1. V5Mn4Cu [P4/mmm]: PBEsol volume 11.6 Å³ per atom
2. WRuNiSi3 [R3m]: PET-OMat-S (machine-learned potential) volume 14.9 Å³ per atom
3. AuAlSe2 [I-42d]: LDA volume 23.3 Å³ per atom
4. In4AlP3Sb2 [Imm2]: r²SCAN volume 28.1 Å³ per atom